Formula & System & Method & Remark & Result \\
\hline
clean (110) facet of W & reaction [C6H13S]* + MoCl5 → Cl* + [C6H13S]MoCl4 at a full inhibitor layer of hexanethiol (bound by HexSH → C6H13S* + ½ H2; 6.1 per nm²), less one molecule per cell,, 1.48 nm² surface unit cell & optB88-vdW//r2SCAN+rVV10 & not checked against measurements; from a constrained structure, not a true saddle; the reference layer relaxed to a lower form; the top may be a constrained point on the way into the layer & ΔE‡ relative to the separated reactants -0.44 eV \\
methylated amorphous SiO2 (a model of SiOCH), with 2.8 Si-CH3 and 1.4 OH per nm² & reaction O-H* + Ge2H6 → O-GeH3* + GeH4, 1.45 nm² cell & ωB97M-V//r2SCAN+rVV10 with a CCSD(T) cluster correction & r2SCAN+rVV10 missed its lab check on barriers; one patch of a glass that a learned potential made; the slab may have a lower form & ΔE‡ relative to the separated reactants 1.89 eV \\
clean (0001) facet of Ru & reaction Ru(PhEt)(Et-chd) → Ru(PhEt)* + Et-chd* (Ru(PhEt)(Et-chd) = (1-ethyl-1,4-cyclohexadiene)(ethylbenzene)ruthenium) at a full inhibitor layer of butanethiol (bound by BuSH → C4H9S* + ½ H2; 5.7 per nm²), 1.57 nm² surface unit cell & r2SCAN+rVV10 & not checked against measurements; a surface atom is drawn up, over an unknown barrier; from a constrained structure, not a true saddle; its electronic state is in doubt & ΔE‡ relative to the separated reactants 7.39 eV; reaction barrier from the adsorbed state 7.96 eV; transition-state destabilization by the inhibitor (positive if raised), inhibited minus uninhibited surface at their respective best sites 9.49 eV \\
amorphous Al2O3 with 7.2 OH per nm² & reaction O-H* + MoOCl4 → O-MoOCl3* + HCl at a full inhibitor layer of ethanol (bound by EtOH + OH* → C2H5O* + H2O; 5.4 per nm²), less one molecule per cell,, 1.11 nm² cell & r2SCAN+rVV10 & not checked against measurements; from a constrained structure, not a true saddle; one patch of a glass that a learned potential made; the slab has a lower form & ΔE‡ relative to the separated reactants 1.05 eV; reaction barrier from the adsorbed state 1.92 eV; transition-state destabilization by the inhibitor (positive if raised), inhibited minus uninhibited surface at their respective best sites 2.32 eV \\
a-Si3N4 surface bearing 4.3 NH2 groups and 4.3 NH groups per nm² & reaction Mo(cht)(CO)3 → Mo(cht)(CO)2* + CO (Mo(cht)(CO)3 = tricarbonyl(cycloheptatriene)molybdenum) at a full inhibitor layer of acetic acid (bound by AcOH + NH2* → C2H3O2* + NH3; 4.3 per nm²), less one molecule per cell,, 1.16 nm² surface unit cell & optB88-vdW//r2SCAN+rVV10 & not checked against measurements; its edge-sharing tetrahedra may be unusually reactive; one patch of a glass that a learned potential made; the slab has a lower form & ΔE‡ relative to the separated reactants 0.64 eV; reaction barrier from the adsorbed state 1.70 eV; transition-state destabilization by the inhibitor (positive if raised), inhibited minus uninhibited surface at their respective best sites 0.17 eV; energy of the adsorbed products relative to the separated reactants 0.51 eV; reaction energy including product desorption, relative to the separated reactants 0.77 eV \\